DFT results

AuBe5-type Ni5U was studied in r2SCAN meta-GGA, where its sizes of spin moments (with spin-orbit coupling, U) equals 0.46 μB, its sizes of spin moments (with spin-orbit coupling, Ni) equals 0.17 μB and its net spin moment (with spin-orbit coupling) equals 0.15 μB per formula unit.
Within r2SCAN meta-GGA, tetragonal Pd7MnSb2 in #139 is found to have a sizes of spin moments (with spin-orbit coupling, Mn) of 4.26 μB and a net spin moment (with spin-orbit coupling) of 4.62 μB per formula unit.
Within r²SCAN+U, triclinic Np2NaKBr8 in #2 is found to have a sizes of spin moments (with spin-orbit coupling, Np) of 3.63 μB and a net spin moment (with spin-orbit coupling) of 7.76 μB per formula unit.
Within r2SCAN meta-GGA, tetragonal Pt7MnCa2P3 in #119 is found to have a sizes of spin moments (with spin-orbit coupling, Mn) of 4.28 μB and a net spin moment (with spin-orbit coupling) of 4.73 μB per formula unit.
trigonal NiCsSbCl6 in #149 was studied in r²SCAN+U+rVV10, where its sizes of spin moments (with spin-orbit coupling, Ni) equals 1.69 μB and its net spin moment (with spin-orbit coupling) equals 2.00 μB per formula unit.
monoclinic PbTlK2Cl6 in #14 was studied in r²SCAN+rVV10, where its sizes of spin moments (with spin-orbit coupling, Tl) equals 0.19 μB.
Within r2SCAN meta-GGA, CmPt2Sn in P63/mmc is found to have a sizes of spin moments (with spin-orbit coupling, Cm) of 6.66 μB.
Within r2SCAN meta-GGA, CoRuSn4 in I422 is found to have a sizes of spin moments (with spin-orbit coupling, Co) of 1.36 μB and a sizes of spin moments (with spin-orbit coupling, Ru) of 0.17 μB.
Within r²SCAN+U, monoclinic NpMgEu2O6 in #12 is found to have a sizes of spin moments (with spin-orbit coupling, Eu) of 6.33 μB, a sizes of spin moments (with spin-orbit coupling, Np) of 1.68 μB and a net spin moment (with spin-orbit coupling) of 14.84 μB per formula unit.
Within r²SCAN+rVV10, K2TlUTe4 in P2/m is found to have a sizes of spin moments (with spin-orbit coupling, U) of 1.87 μB.
tetragonal Au2Ni in #139 was studied in r2SCAN meta-GGA, where its sizes of spin moments (with spin-orbit coupling, Ni) equals 0.72 μB.
monoclinic Au2F5 in #15 was studied in r2SCAN meta-GGA, where its sizes of spin moments (with spin-orbit coupling, Au) equals 0.19 μB.
Within r²SCAN+rVV10, monoclinic NpSb2O6 in #12 is found to have a sizes of spin moments (with spin-orbit coupling, Np) of 0.77 μB.
tetragonal Cu2YbSr2O4Cl2 in #139 was studied in r²SCAN+U, where its sizes of spin moments (with spin-orbit coupling, Yb) equals 0.59 μB and its sizes of spin moments (with spin-orbit coupling, Cu) equals 0.32 μB.
Ba2GaUO6 in Fm-3m was studied in r²SCAN+U, where its sizes of spin moments (with spin-orbit coupling, U) equals 0.83 μB.
Within r2SCAN meta-GGA, triclinic W2AgBaO8 in #2 is found to have a sizes of spin moments (with spin-orbit coupling, Ag) of 0.38 μB.
Within r2SCAN meta-GGA, monoclinic MnPb2SbO8 in #12 is found to have a sizes of spin moments (with spin-orbit coupling, Mn) of 3.27 μB.
cubic Cs3Re4O16P3 in #215 was studied in r2SCAN meta-GGA, where its sizes of spin moments (with spin-orbit coupling, Re) equals 0.24 μB and its net spin moment (with spin-orbit coupling) equals 1.89 μB per formula unit.
Within r2SCAN meta-GGA, tetragonal Cd2ULaSb2O2 in #99 is found to have a sizes of spin moments (with spin-orbit coupling, U) of 2.16 μB and a net spin moment (with spin-orbit coupling) of 2.84 μB per formula unit.
Within r2SCAN meta-GGA, orthorhombic Co2Yb2SiC in #71 is found to have a sizes of spin moments (with spin-orbit coupling, Yb) of 0.17 μB and a sizes of spin moments (with spin-orbit coupling, Co) of 0.44 μB.
Within r2SCAN meta-GGA, rhombohedral PtBa2Li2O6 in #166 is found to have a sizes of spin moments (with spin-orbit coupling, Pt) of 0.51 μB, a sizes of spin moments (with spin-orbit coupling, O) of 0.13 μB and a net spin moment (with spin-orbit coupling) of 1.64 μB per formula unit.
rhombohedral Ir3Co2 in #166 was studied in r2SCAN meta-GGA, where its sizes of spin moments (with spin-orbit coupling, Co) equals 1.98 μB.
cubic Eu3Sb5O12 in #217 was studied in r2SCAN meta-GGA, where its sizes of spin moments (with spin-orbit coupling, Eu) equals 5.93 μB and its net spin moment (with spin-orbit coupling) equals 17.93 μB per formula unit.
Within r²SCAN+rVV10, Tl3Y2CrSe6 in C2/m is found to have a sizes of spin moments (with spin-orbit coupling, Cr) of 2.98 μB.